An As–Ge defect pair (As_Si–Ge_Si) in α-quartz silicon(IV) oxide (defect charge of +1) was studied in r2SCAN, where its net atomic charge from Bader analysis for one O atom 5.0 Å from the center of the defect equals -1.63 e.